Computed values

Crystal & Space group & System & Theory & Remark & Result \\
\hline
amorphous InGaZnO4 of low density (5.24 g/cm³) & - & Ga atom (bonded to 4 O; 3.33 Å from the defect) at an O vacancy with one H 2.3 Å away (charge +1; as H on metal; the missing O was bonded to 1 In, 1 Ga and 1 Zn; the metals nearest to the vacant site are In at 2.1 Å, Zn at 2.4 Å, Ga at 3.3 Å, In at 3.5 Å and Zn at 3.7 Å) & HSE06 on r2SCAN geometries & such values missed their lab check; a learned potential made the glass; includes a lasting rearrangement of the glass & ⁷¹Ga quadrupole coupling constant (C_Q) 15.2 MHz \\
In-Zn-O in the amorphous phase (In:Zn at. ratio 5:1) & - & O atom (bonded to 4 In; 2.25 Å from the defect) at interstitial H (charge +1; as a hydroxyl; nearest metals Zn at 2.5 Å, In at 2.6 Å, In at 2.7 Å, In at 2.9 Å and In at 3.1 Å) & r2SCAN meta-GGA & not checked against measurements; a learned potential made the glass; without the cell's charged background, about 0.2 eV higher per unit of positive charge; with the core hole its sign may differ & O 1s binding energy shift in the initial-state approximation, relative to the O mean in the pristine film -0.02 eV; O 1s binding energy shift without final-state effects, relative to the same atom in the absence of the defect 0.12 eV \\
amorphous Ga-Zn oxide (Ga:Zn = 2:1) & - & O atom (bonded to 2 Ga and 1 Zn; 3.06 Å from the defect) at an O vacancy (charge 0; the missing O was bonded to 2 Ga and 1 Zn; nearest metals Ga at 1.5 Å, Ga at 1.6 Å, Zn at 3.3 Å, Ga at 3.3 Å and Ga at 3.5 Å) & LAK on r2SCAN geometries & such values missed their lab check; a learned potential made the glass & ¹⁷O quadrupolar coupling constant C_Q 3.37 MHz \\
ordered Ga$_{0.75}$Al$_{0.25}$P & #215 & In-for-Ga substitution, alloy with an ordered atomic arrangement & HSE06 hybrid DFT & - & sole stable charge state 0.00 e \\
surface-fluorinated monoclinic HfO$_2$(001) bearing 7.6 bridging fluorine atoms per square nanometer & - & O atom (bonded to C) of intact adsorbed CO2, surface coverage 0.95 nm⁻² & r2SCAN on r2SCAN+rVV10 geometries & one of several forms of this termination; the surface is metastable, as it has a lower form; less sure, as electrons probably drifted into a level that the hole pulls down & q$_{Bader}$(O) with the core hole (hole charge included) -0.57 e; number of electrons gained by the adsorbate on core-hole formation from Bader analysis, which overestimates the charge transfer 0.15 \\
nickel monosilicide (NiSi) & #62 & Os hopping between interstitial positions, c > a > b & PBEsol on r2SCAN geometries & not checked against measurements & activation energy for migration in the [010] direction 3.16 eV; upper bound on E$_m$ for in-plane migration in (001) 3.67 eV; upper limit on the migration energy for diffusion in all three dimensions 3.68 eV; dissolution energy of Os at the rate-limiting saddle point (reference: bulk osmium) 4.50 eV; true interstitial energy above the ground-state configuration on a host lattice site 2.43 eV; activation energy for migration as a true interstitial, with no stop on a host atom's site 1.73 eV \\
CH$_3$CH(CH$_3$)OH adsorbed on Ru(0001) precovered with 3.1 Me-amd per nm² & - & 1.59 nm² cell, Me-amd: N,N'-dimethylacetamidinate & rev-vdW-DF2 & this method missed its lab check on clean surfaces & chemisorption or physisorption energy (negative if bound) -0.39 eV \\
Si diffusion along the Σ5(210)[001] symmetric tilt GB in bcc W & - & - & DFT (PBEsol) & the same calculation in r2SCAN missed its lab check; may depend on the cell's width & energy barrier for migration along [001] of the pair formed by Si on a W site and a W vacancy 2.17 eV; energy barrier for migration along [1-20] of the pair formed by Si on a W site and a W vacancy 3.35 eV; migration energy of the Si interstitial or interstitialcy along [001] 1.32 eV \\